ZrO2 (P42/nmc) / LDA (remark: doubtful: it includes the strain energy of another functional's geometry) / energy of formation: -3.9 eV/atom; vs lab value: ZrO2 (phase not stated): formation enthalpy -1101 kJ/mol (298 K)
HgIn₂Te₄ (I4̄2m, no. 121) / PET-OMAD-S (machine-learned potential) / energy of formation: -0.3 eV/atom
W3SeS5, sheet / r²SCAN / energy of formation: -0.8 eV/atom
PbSn4Se5 (I4/mmm) / PET-OMAD-S (machine-learned potential) / energy of formation: -0.5 eV/atom